Computed values

formula & case & functional & remark & C_Q (e²qQ/h) of ¹⁷O [MHz] \\
\hline
amorphous InGaZnO4 of low density (4.75 g/cm³) & O atom (bonded to 2 Ga and 1 Zn at 1.81 to 2.04 Å), defect-free, quenched sample 4 & LAK on r2SCAN geometries & such values missed their lab check; a learned potential made the glass; the sign means little, as η is near 1 & -3.15 \\